Calculated properties

compound, space group, method, result
Sr6Ni5O15, R32, r²SCAN+U and HSE06, longitudinal piezoelectric e constant maximised over direction 0.13 C/m2; maximum longitudinal piezoelectric strain coefficient 1.1 pC/N; maximum shear piezoelectric response d_shear 3.4 pC/N; magnitude of the hydrostatic piezoelectric strain constant 0.0 pC/N; max. longitudinal piezo voltage constant g 9.3 mV m/N; largest electromechanical coupling k_t² 0.1 %
Ga5La3SiO14, #143, r²SCAN, longitudinal piezoelectric e constant maximised over direction 3.51 C/m2; maximum longitudinal piezoelectric strain coefficient 18.3 pC/N; maximum shear piezoelectric response d_shear 25.0 pC/N; max. longitudinal piezo voltage constant g 77.0 mV m/N; largest electromechanical coupling k_t² 16.6 %; k²_max (thickness-shear mode) 8.4 %
SrAlSiN3, P21, r²SCAN, longitudinal piezoelectric e constant maximised over direction 0.60 C/m2; maximum longitudinal piezoelectric strain coefficient 3.2 pC/N; maximum shear piezoelectric response d_shear 7.4 pC/N; magnitude of the hydrostatic piezoelectric strain constant 1.0 pC/N; max. longitudinal piezo voltage constant g 30.3 mV m/N; largest electromechanical coupling k_t² 1.2 %
In4SiS4, #9, r²SCAN+rVV10 and r²SCAN, "longitudinal piezoelectric e constant maximised over direction 0.64 C/m2; maximum longitudinal piezoelectric strain coefficient 25.1 pC/N; magnitude of the hydrostatic piezoelectric strain constant 5.9 pC/N; max. longitudinal piezo voltage constant g 74.8 mV m/N; largest electromechanical coupling k_t² 2.5 %; maximum effective transverse piezoelectric coefficient e_31,f 0.61 C/m2"
silver copper tantalum selenide AgCu2TaSe4, #111, r²SCAN+rVV10 and r²SCAN, longitudinal piezoelectric e constant maximised over direction 0.09 C/m2; maximum longitudinal piezoelectric strain coefficient 3.2 pC/N; maximum shear piezoelectric response d_shear 5.8 pC/N; magnitude of the hydrostatic piezoelectric strain constant 0.0 pC/N; max. longitudinal piezo voltage constant g 55.1 mV m/N; largest electromechanical coupling k_t² 0.3 %
LaGeSbO6, #149, r²SCAN, longitudinal piezoelectric e constant maximised over direction 0.24 C/m2; maximum longitudinal piezoelectric strain coefficient 2.2 pC/N; maximum shear piezoelectric response d_shear 4.9 pC/N; magnitude of the hydrostatic piezoelectric strain constant 0.0 pC/N; max. longitudinal piezo voltage constant g 15.9 mV m/N; largest electromechanical coupling k_t² 0.1 %
yttrium silver copper oxide Y2AgCuO4, #187, r²SCAN, longitudinal piezoelectric e constant maximised over direction 0.02 C/m2; maximum longitudinal piezoelectric strain coefficient 0.2 pC/N; maximum shear piezoelectric response d_shear 0.3 pC/N; magnitude of the hydrostatic piezoelectric strain constant 0.0 pC/N; max. longitudinal piezo voltage constant g 1.6 mV m/N; largest electromechanical coupling k_t² 0.0 %
monoclinic Cu2SiS3, #9, r²SCAN, longitudinal piezoelectric e constant maximised over direction 0.17 C/m2; maximum longitudinal piezoelectric strain coefficient 1.3 pC/N; maximum shear piezoelectric response d_shear 2.0 pC/N; magnitude of the hydrostatic piezoelectric strain constant 0.9 pC/N; max. longitudinal piezo voltage constant g 16.7 mV m/N; largest electromechanical coupling k_t² 0.2 %
gallium aluminum nitride GaAlN2, #26, r²SCAN, longitudinal piezoelectric e constant maximised over direction 1.03 C/m2; maximum longitudinal piezoelectric strain coefficient 3.3 pC/N; maximum shear piezoelectric response d_shear 4.4 pC/N; magnitude of the hydrostatic piezoelectric strain constant 0.2 pC/N; max. longitudinal piezo voltage constant g 36.7 mV m/N; largest electromechanical coupling k_t² 3.0 %
SrCa3Sn2, Pmc21, r²SCAN, longitudinal piezoelectric e constant maximised over direction 0.17 C/m2; maximum longitudinal piezoelectric strain coefficient 4.2 pC/N; maximum shear piezoelectric response d_shear 7.9 pC/N; magnitude of the hydrostatic piezoelectric strain constant 0.8 pC/N; max. longitudinal piezo voltage constant g 18.7 mV m/N; largest electromechanical coupling k_t² 0.2 %
sillenite Bi12SiO20, -, r²SCAN, longitudinal piezoelectric e constant maximised over direction 1.58 C/m2; maximum longitudinal piezoelectric strain coefficient 34.4 pC/N; maximum shear piezoelectric response d_shear 59.6 pC/N; magnitude of the hydrostatic piezoelectric strain constant 0.0 pC/N; max. longitudinal piezo voltage constant g 76.4 mV m/N; largest electromechanical coupling k_t² 6.6 %
cadmium zinc telluride Cd3ZnTe4, #121, r²SCAN+rVV10 and r²SCAN, longitudinal piezoelectric e constant maximised over direction 0.08 C/m2; maximum longitudinal piezoelectric strain coefficient 1.8 pC/N; maximum shear piezoelectric response d_shear 3.2 pC/N; magnitude of the hydrostatic piezoelectric strain constant 0.0 pC/N; max. longitudinal piezo voltage constant g 19.1 mV m/N; largest electromechanical coupling k_t² 0.1 %
strontium manganese arsenide Sr2MnAs2, #36, r²SCAN+rVV10 and HSE06, longitudinal piezoelectric e constant maximised over direction 0.54 C/m2; maximum longitudinal piezoelectric strain coefficient 14.2 pC/N; maximum shear piezoelectric response d_shear 23.7 pC/N; magnitude of the hydrostatic piezoelectric strain constant 2.0 pC/N; max. longitudinal piezo voltage constant g 105 mV m/N; largest electromechanical coupling k_t² 3.5 %
As2TeSe2, #160, r²SCAN+rVV10 and r²SCAN, "longitudinal piezoelectric e constant maximised over direction 9.46 C/m2; magnitude of the hydrostatic piezoelectric strain constant 16.5 pC/N; max. longitudinal piezo voltage constant g 102 mV m/N; largest electromechanical coupling k_t² 9.5 %; maximum effective transverse piezoelectric coefficient e_31,f 13.8 C/m2"
indium aluminum antimonide In7AlSb8, #216, r²SCAN+rVV10 and r²SCAN, longitudinal piezoelectric e constant maximised over direction 0.15 C/m2; maximum longitudinal piezoelectric strain coefficient 2.5 pC/N; maximum shear piezoelectric response d_shear 4.3 pC/N; magnitude of the hydrostatic piezoelectric strain constant 0.0 pC/N; max. longitudinal piezo voltage constant g 17.0 mV m/N; largest electromechanical coupling k_t² 0.2 %
rhombohedral TaAgO3, #161, r²SCAN, longitudinal piezoelectric e constant maximised over direction 10.8 C/m2; maximum longitudinal piezoelectric strain coefficient 44.3 pC/N; maximum shear piezoelectric response d_shear 78.2 pC/N; max. longitudinal piezo voltage constant g 12.0 mV m/N; largest electromechanical coupling k_t² 10.0 %; k²_max (thickness-shear mode) 15.4 %
KLaSiSe4, P21, r²SCAN+rVV10 and r²SCAN, longitudinal piezoelectric e constant maximised over direction 0.75 C/m2; maximum longitudinal piezoelectric strain coefficient 16.2 pC/N; maximum shear piezoelectric response d_shear 17.8 pC/N; magnitude of the hydrostatic piezoelectric strain constant 10.1 pC/N; max. longitudinal piezo voltage constant g 123 mV m/N; largest electromechanical coupling k_t² 8.6 %
Mg3Cr2O8, C2221, r²SCAN+U and HSE06, longitudinal piezoelectric e constant maximised over direction 0.13 C/m2; maximum longitudinal piezoelectric strain coefficient 0.7 pC/N; maximum shear piezoelectric response d_shear 6.5 pC/N; magnitude of the hydrostatic piezoelectric strain constant 0.0 pC/N; max. longitudinal piezo voltage constant g 7.0 mV m/N; largest electromechanical coupling k_t² 0.1 %
Cu2Sr2TeSF2, #99, r²SCAN, longitudinal piezoelectric e constant maximised over direction 0.12 C/m2; maximum longitudinal piezoelectric strain coefficient 1.5 pC/N; maximum shear piezoelectric response d_shear 2.1 pC/N; magnitude of the hydrostatic piezoelectric strain constant 1.3 pC/N; max. longitudinal piezo voltage constant g 14.8 mV m/N; largest electromechanical coupling k_t² 0.2 %
FeNi2GeO6, #1, r²SCAN+U and HSE06, longitudinal piezoelectric e constant maximised over direction 1.30 C/m2; maximum longitudinal piezoelectric strain coefficient 7.3 pC/N; maximum shear piezoelectric response d_shear 14.4 pC/N; magnitude of the hydrostatic piezoelectric strain constant 2.0 pC/N; max. longitudinal piezo voltage constant g 53.1 mV m/N; largest electromechanical coupling k_t² 4.1 %
Ca2Al2SiO7, P-421m, r²SCAN, longitudinal piezoelectric e constant maximised over direction 0.30 C/m2; maximum longitudinal piezoelectric strain coefficient 3.4 pC/N; maximum shear piezoelectric response d_shear 8.6 pC/N; magnitude of the hydrostatic piezoelectric strain constant 0.0 pC/N; max. longitudinal piezo voltage constant g 43.5 mV m/N; largest electromechanical coupling k_t² 0.6 %
barium silver zirconium sulfide BaAg2ZrS4, #23, r²SCAN+rVV10 and r²SCAN, longitudinal piezoelectric e constant maximised over direction 0.19 C/m2; maximum longitudinal piezoelectric strain coefficient 9.2 pC/N; maximum shear piezoelectric response d_shear 26.7 pC/N; magnitude of the hydrostatic piezoelectric strain constant 0.0 pC/N; max. longitudinal piezo voltage constant g 80.2 mV m/N; largest electromechanical coupling k_t² 0.6 %
calcium aluminum oxide CaAl12O19, #186, r²SCAN, longitudinal piezoelectric e constant maximised over direction 0.84 C/m2; maximum longitudinal piezoelectric strain coefficient 3.5 pC/N; maximum shear piezoelectric response d_shear 3.9 pC/N; magnitude of the hydrostatic piezoelectric strain constant 2.1 pC/N; max. longitudinal piezo voltage constant g 26.9 mV m/N; largest electromechanical coupling k_t² 1.9 %
kesterite SnBeCu2Se4, -, r²SCAN, longitudinal piezoelectric e constant maximised over direction 0.10 C/m2; maximum longitudinal piezoelectric strain coefficient 1.2 pC/N; maximum shear piezoelectric response d_shear 2.3 pC/N; magnitude of the hydrostatic piezoelectric strain constant 0.0 pC/N; max. longitudinal piezo voltage constant g 10.3 mV m/N; largest electromechanical coupling k_t² 0.1 %